| formula | space group | method | result |
|---|---|---|---|
| PbHgSe2 (lead mercury selenide) | P3m1 | r2SCAN with spin-orbit coupling | single-axis share of the spin texture at the conduction band minimum in r²SCAN 50 %; conduction-band-edge spin splitting calculated with r²SCAN 0.000 meV; r2SCAN spin splitting at the valence band maximum 24 meV; α_R (CBM, r2SCAN) 0.24 eV Å; valley splitting at the valence band maximum (r2SCAN) 24 meV |
| CuInSnTe4 (copper indium tin telluride) | I-4 | r2SCAN with spin-orbit coupling | single-axis share of the spin texture at the conduction band minimum in r²SCAN 50 %; conduction-band-edge spin splitting calculated with r²SCAN 9 meV; r2SCAN spin splitting at the valence band maximum 17 meV; spin-orbit split-off energy Δ_SO (r2SCAN) 0.610 eV; α_R (CBM, r2SCAN) 0.29 eV Å |
| Cu2HgI4 | I-4 | r2SCAN with spin-orbit coupling | single-axis share of the spin texture at the conduction band minimum in r²SCAN 50 %; conduction-band-edge spin splitting calculated with r²SCAN 1 meV; r2SCAN spin splitting at the valence band maximum 1 meV; spin-orbit split-off energy Δ_SO (r2SCAN) 0.371 eV; linear-in-k spin-splitting parameter of the conduction band edge from r²SCAN 0.13 eV Å |
| Cd3In2Te6 (cadmium indium telluride) | Cm | r2SCAN with spin-orbit coupling | single-axis share of the spin texture at the conduction band minimum in r²SCAN 59 %; conduction-band-edge spin splitting calculated with r²SCAN 12 meV; uniaxial share of the spin texture around the valence band maximum, calculated with r2SCAN 55 %; r2SCAN spin splitting at the valence band maximum 0.000 meV; α_R (CBM, r2SCAN) 0.73 eV Å |
| SbSe2Tl | P1 | r2SCAN with spin-orbit coupling | single-axis share of the spin texture at the conduction band minimum in r²SCAN 61 %; conduction-band-edge spin splitting calculated with r²SCAN 10 meV; r2SCAN spin splitting at the valence band maximum 84 meV; α_R (CBM, r2SCAN) 0.19 eV Å; valley splitting at the valence band maximum (r2SCAN) 84 meV |
| Bi2Cu2HgS5 (bismuth copper mercury sulfide) | R3m | r2SCAN with spin-orbit coupling | single-axis share of the spin texture at the conduction band minimum in r²SCAN 50 %; conduction-band-edge spin splitting calculated with r²SCAN 27 meV; r2SCAN spin splitting at the valence band maximum 0.000 meV; α_R (CBM, r2SCAN) 0.87 eV Å; Rashba parameter at the VBM (r2SCAN) 0.00 eV Å |
| BrInPb2Se2 | P3m1 | r2SCAN with spin-orbit coupling | single-axis share of the spin texture at the conduction band minimum in r²SCAN 50 %; conduction-band-edge spin splitting calculated with r²SCAN 202 meV; uniaxial share of the spin texture around the valence band maximum, calculated with r2SCAN 50 %; r2SCAN spin splitting at the valence band maximum 78 meV; α_R (CBM, r2SCAN) 2.97 eV Å |
| defect chalcopyrite Hg2GeSe4 | I-4 | r2SCAN with spin-orbit coupling | single-axis share of the spin texture at the conduction band minimum in r²SCAN 50 %; conduction-band-edge spin splitting calculated with r²SCAN 0.000 meV; r2SCAN spin splitting at the valence band maximum 0.000 meV; spin-orbit split-off energy Δ_SO (r2SCAN) 0.303 eV; linear-in-k spin-splitting parameter of the conduction band edge from r²SCAN 0.08 eV Å |
| BiSbO2I2 | Cm | r2SCAN with spin-orbit coupling | single-axis share of the spin texture at the conduction band minimum in r²SCAN 53 %; conduction-band-edge spin splitting calculated with r²SCAN 34 meV; r2SCAN spin splitting at the valence band maximum 139 meV; linear-in-k spin-splitting parameter of the conduction band edge from r²SCAN 0.73 eV Å; valley splitting at the valence band maximum (r2SCAN) 139 meV |
| Rb3AuPb4 intermetallic | Imm2 | r2SCAN with spin-orbit coupling | single-axis share of the spin texture at the conduction band minimum in r²SCAN 100 %; conduction-band-edge spin splitting calculated with r²SCAN 109 meV; uniaxial share of the spin texture around the valence band maximum, calculated with r2SCAN 99 %; r2SCAN spin splitting at the valence band maximum 190 meV; α_R (CBM, r2SCAN) 0.78 eV Å |
| Ag3BrTe | Cc | r2SCAN with spin-orbit coupling | single-axis share of the spin texture at the conduction band minimum in r²SCAN 55 %; valley splitting at the valence band maximum (r2SCAN) 0.000 meV |
| K3YBi2 intermetallic | P6_3mc | r2SCAN with spin-orbit coupling | single-axis share of the spin texture at the conduction band minimum in r²SCAN 50 %; conduction-band-edge spin splitting calculated with r²SCAN 7 meV; r2SCAN spin splitting at the valence band maximum 23 meV; α_R (CBM, r2SCAN) 0.35 eV Å; valley splitting at the valence band maximum (r2SCAN) 0.000 meV |
| K2PbSnO3 | R3 | r2SCAN with spin-orbit coupling | single-axis share of the spin texture at the conduction band minimum in r²SCAN 100 %; uniaxial share of the spin texture around the valence band maximum, calculated with r2SCAN 50 %; valley splitting at the valence band maximum (r2SCAN) 0.000 meV |
| FPb2Se2Tl | P3m1 | r2SCAN with spin-orbit coupling | single-axis share of the spin texture at the conduction band minimum in r²SCAN 86 %; conduction-band-edge spin splitting calculated with r²SCAN 31 meV; uniaxial share of the spin texture around the valence band maximum, calculated with r2SCAN 50 %; r2SCAN spin splitting at the valence band maximum 112 meV; α_R (CBM, r2SCAN) 0.50 eV Å |
| CuZnTeI | P3m1 | r2SCAN with spin-orbit coupling | single-axis share of the spin texture at the conduction band minimum in r²SCAN 50 %; conduction-band-edge spin splitting calculated with r²SCAN 5 meV; r2SCAN spin splitting at the valence band maximum 0.000 meV; spin-orbit split-off energy Δ_SO (r2SCAN) 0.373 eV; linear-in-k spin-splitting parameter of the conduction band edge from r²SCAN 0.35 eV Å |
| silver indium telluride | Pmc2_1 | r2SCAN with spin-orbit coupling | single-axis share of the spin texture at the conduction band minimum in r²SCAN 87 %; conduction-band-edge spin splitting calculated with r²SCAN 0.000 meV; uniaxial share of the spin texture around the valence band maximum, calculated with r2SCAN 76 %; r2SCAN spin splitting at the valence band maximum 0.000 meV; linear-in-k spin-splitting parameter of the conduction band edge from r²SCAN 0.17 eV Å |
| CsTlTe (cesium thallium telluride) | P3m1 | r2SCAN with spin-orbit coupling | single-axis share of the spin texture at the conduction band minimum in r²SCAN 50 %; conduction-band-edge spin splitting calculated with r²SCAN 428 meV; r2SCAN spin splitting at the valence band maximum 252 meV; α_R (CBM, r2SCAN) 2.14 eV Å; valley splitting at the valence band maximum (r2SCAN) 252 meV |
| AlAsIn2Te3 | Pm | r2SCAN with spin-orbit coupling | single-axis share of the spin texture at the conduction band minimum in r²SCAN 90 %; conduction-band-edge spin splitting calculated with r²SCAN 26 meV; uniaxial share of the spin texture around the valence band maximum, calculated with r2SCAN 85 %; r2SCAN spin splitting at the valence band maximum 14 meV; α_R (CBM, r2SCAN) 1.20 eV Å |
| IrSSb | Pca2_1 | r2SCAN with spin-orbit coupling | single-axis share of the spin texture at the conduction band minimum in r²SCAN 81 %; conduction-band-edge spin splitting calculated with r²SCAN 10 meV; uniaxial share of the spin texture around the valence band maximum, calculated with r2SCAN 100 %; r2SCAN spin splitting at the valence band maximum 82 meV; α_R (CBM, r2SCAN) 0.24 eV Å |
| AsGaIn2Te3 | Pmm2 | r2SCAN with spin-orbit coupling | single-axis share of the spin texture at the conduction band minimum in r²SCAN 100 %; conduction-band-edge spin splitting calculated with r²SCAN 130 meV; uniaxial share of the spin texture around the valence band maximum, calculated with r2SCAN 100 %; r2SCAN spin splitting at the valence band maximum 106 meV; α_R (CBM, r2SCAN) 2.91 eV Å |
| defect chalcopyrite CdIn2Te4 | I-4 | r2SCAN with spin-orbit coupling | single-axis share of the spin texture at the conduction band minimum in r²SCAN 50 %; conduction-band-edge spin splitting calculated with r²SCAN 2 meV; r2SCAN spin splitting at the valence band maximum 2 meV; spin-orbit split-off energy Δ_SO (r2SCAN) 0.802 eV; α_R (CBM, r2SCAN) 0.22 eV Å |
| ordered Mg0.5Hg0.5Se | P-4m2 | r2SCAN with spin-orbit coupling | single-axis share of the spin texture at the conduction band minimum in r²SCAN 50 %; r2SCAN overall share of conduction-band-edge spins along a single axis 50 %; valley splitting at the valence band maximum (r2SCAN) 0.000 meV |
| α-formamidinium tin iodide | Amm2 | r2SCAN with spin-orbit coupling | single-axis share of the spin texture at the conduction band minimum in r²SCAN 98 %; conduction-band-edge spin splitting calculated with r²SCAN 69 meV; conduction-band Δ_SO (r2SCAN+SOC) 0.370 eV; uniaxial share of the spin texture around the valence band maximum, calculated with r2SCAN 68 %; r2SCAN spin splitting at the valence band maximum 83 meV |
| CsSbSe2 | Cm | r2SCAN with spin-orbit coupling | single-axis share of the spin texture at the conduction band minimum in r²SCAN 86 %; conduction-band-edge spin splitting calculated with r²SCAN 8 meV; uniaxial share of the spin texture around the valence band maximum, calculated with r2SCAN 98 %; r2SCAN spin splitting at the valence band maximum 5 meV; α_R (CBM, r2SCAN) 0.39 eV Å |
| CaGaSiH | P3m1 | r2SCAN with spin-orbit coupling | single-axis share of the spin texture at the conduction band minimum in r²SCAN 99 %; conduction-band-edge spin splitting calculated with r²SCAN 1 meV; uniaxial share of the spin texture around the valence band maximum, calculated with r2SCAN 50 %; r2SCAN spin splitting at the valence band maximum 0.000 meV; α_R (CBM, r2SCAN) 0.18 eV Å |
| BrInPbSe | R3m | r2SCAN with spin-orbit coupling | single-axis share of the spin texture at the conduction band minimum in r²SCAN 72 %; conduction-band-edge spin splitting calculated with r²SCAN 35 meV; uniaxial share of the spin texture around the valence band maximum, calculated with r2SCAN 50 %; r2SCAN spin splitting at the valence band maximum 34 meV; α_R (CBM, r2SCAN) 0.96 eV Å |
| Cs2HgO (cesium mercury oxide) | R3m | r2SCAN with spin-orbit coupling | single-axis share of the spin texture at the conduction band minimum in r²SCAN 94 %; conduction-band-edge spin splitting calculated with r²SCAN 101 meV; r2SCAN spin splitting at the valence band maximum 47 meV; linear-in-k spin-splitting parameter of the conduction band edge from r²SCAN 0.71 eV Å; valley splitting at the valence band maximum (r2SCAN) 47 meV |
| ZnGeTe2 | P3m1 | r2SCAN with spin-orbit coupling | single-axis share of the spin texture at the conduction band minimum in r²SCAN 50 %; conduction-band-edge spin splitting calculated with r²SCAN 5 meV; r2SCAN spin splitting at the valence band maximum 254 meV; linear-in-k spin-splitting parameter of the conduction band edge from r²SCAN 0.36 eV Å; valley splitting at the valence band maximum (r2SCAN) 0.000 meV |
| lead hafnate | Amm2 | r2SCAN with spin-orbit coupling | single-axis share of the spin texture at the conduction band minimum in r²SCAN 68 %; conduction-band-edge spin splitting calculated with r²SCAN 25 meV; uniaxial share of the spin texture around the valence band maximum, calculated with r2SCAN 84 %; r2SCAN spin splitting at the valence band maximum 3 meV; α_R (CBM, r2SCAN) 0.65 eV Å |